First-principles data

With r²SCAN, we obtain for the (001) surface plane of CaMgAuAl (C2/m) (15.1 Å slab) a mean NN distance of 2.722 angstrom, a film thickness (nucleus to nucleus) of 14.21 angstrom and a shortest interatomic distance d$_{min}$ of 2.579 angstrom.
With HSE, we obtain for a bismuth dopant on a tellurium site (Bi$_{Te}$) (site 2 of 2) in Ge$_8$SSe$_5$Te$_2$ (Pm) (1-in-4 replacement) (remark: doubtful: it includes the strain energy of another functional's geometry) a substitution energy E$_{sub}$ of 1.6 eV.
With r²SCAN, we obtain for the (11-20) surface of Cd3HgZnS5 (R3m) (8.1 Å film) a conduction band minimum below the vacuum level of 4.3 eV.
Calculations on a zinc dopant on a gallium site (Zn$_{Ga}$) (site 2 of 2) in Sc$_9$Ga$_3$O$_2$ (P$\bar{3}$m1) (1-in-6 replacement) with GGA-PBEsol yield a density of states within about 0.4 eV of the Fermi energy of 0.809 states/eV per atom.
With HSE, we obtain for a (0001) thin film of Mg$_4$PdAu$_2$ (approximately 15 Å thick, indexed in the unit cell of the ordered structure) a work function φ of 3.5 eV.
Calculations on the (11$\bar{2}$0) surface plane of In$_2$Ga$_2$PSb$_3$ (R$\bar{3}$m) (4.0 Å slab) with r²SCAN yield a mean NN distance of 2.673 angstrom, a film thickness (nucleus to nucleus) of 3.441 angstrom and a shortest interatomic distance d$_{min}$ of 2.576 angstrom.
Calculations on a neutral boron vacancy (V$_{B}$) in BaBiBO$_4$ (P$\bar{1}$) (28-atom simulation cell) with HSE yield an avg. 1NN radial relaxation around the defect (+ outward, − inward) of 0.133 angstrom and a largest host-atom relaxation distance of 1.255 angstrom.
Calculations on a magnesium dopant on an indium site (Mg$_{In}$) (site 1 of 3) in Pt$_3$In$_2$ (P6$_3$/mmc) (1-in-16 replacement) with HSE (remark: doubtful: it includes the strain energy of another functional's geometry) yield a substitution energy E$_{sub}$ of -0.2 eV.
Calculations on MnCoPt2Pd2Ni10 (I4/mmm) with GGA-PBEsol yield a computed E$_{gap}$ of 0.0 eV.
With rVV10, we obtain for a two-dimensional structure of TlCuS (P4/nmm) (2 layers thick) an ionisation energy of 3.3 eV.
With r²SCAN, we obtain for Mg$_4$Ti$_2$SiGeN$_8$ (Pm) a cell volume per atom of 12 Å³/atom.
With HSE, we obtain for Pb$_3$SnS$_4$ (C2/m) (remark: doubtful: it includes the strain energy of another functional's geometry) an enthalpy of formation of -0.5 eV per atom.
With GGA-PBEsol, we obtain for the (10$\bar{1}$0) surface plane of HfMoAs (P$\bar{6}$2m) (6.1 Å slab) a surface energy σ of 2.2 J m-2.
With r²SCAN+SOC, we obtain for a strontium dopant on a lanthanum site (Sr$_{La}$) (6-fold site) in La$_3$Pt$_9$AlB$_2$ (P$\bar{3}$m1) (1-in-6 replacement) a density of states within about 0.4 eV of the Fermi energy of 0.218 states/eV per atom.
Calculations on a neutral nickel vacancy (V$_{Ni}$) (next to 2 Fe and 10 Ni) in FeNi$_7$ (I4/mmm) (Fe-rich case, periodic cell with 32 atoms) with r²SCAN yield a ΔE$_f$ of 1.6 eV.
Calculations on Zn$_2$In$_4$Se$_7$S (Pm) with rev-vdW-DF2 yield an enthalpy of formation of -0.5 eV per atom.